BaIrNiCu in R3m, no. 160, -0.8% biaxial strain in the (0001) plane / r2SCAN meta-GGA / strain perpendicular to the (0001) plane: 0.309 %
TiMo3S6Te2 in P3m1, no. 156, +1.5% biaxial strain in the (0001) plane / r2SCAN+D3(BJ) / strain perpendicular to the (0001) plane: -0.625 %
ZrS2 in R-3m, no. 166, -2% biaxial strain in the (0001) plane / r2SCAN+D3(BJ) / strain perpendicular to the (0001) plane: 0.990 %
Zn2SSe in R3m, no. 160, +2% biaxial strain in the (0001) plane / r2SCAN meta-GGA / strain perpendicular to the (0001) plane: -1.211 %
Sn2GeSi in R3m, no. 160, +3% biaxial strain in the (0001) plane / r2SCAN meta-GGA / strain perpendicular to the (0001) plane: -1.207 %
InAl4N5 in R-3m, no. 166, -0.8% biaxial strain in the (0001) plane / r2SCAN meta-GGA / strain perpendicular to the (0001) plane: 0.192 %
Ba2TiMnSe6 in P-3m1, no. 164, +0.75% biaxial strain in the (0001) plane / r2SCAN meta-GGA (remark: not the ground state) / strain perpendicular to the (0001) plane: -0.327 %
2H-WTe2, +2.4% biaxial strain in the (0001) plane / r2SCAN+rVV10 / strain perpendicular to the (0001) plane: -1.179 %